First-principles data

## Si(100)-(2×1) fully terminated by H–Si–Si–NH2 dimers, all oriented the same way along the row, reaction N-H* + SiH2(NEt2)2 → N-SiH2(NEt2)* + HNEt2 (first ligand exchange), 1.18 nm² cell
HSE06-D3(BJ)//r2SCAN+rVV10 results
remark: crowded by its periodic images; its k-points omit Γ, so the gap may be too wide
calculated energy gap of the thin slab including surface states at the reaction's saddle point: 1.83 eV